DFT results

Cd2Zn2S3Se in Pm by GGA-PBE → minimum optical phonon frequency ω_min at the Γ point (imaginary modes negative) 34.45 cm^-1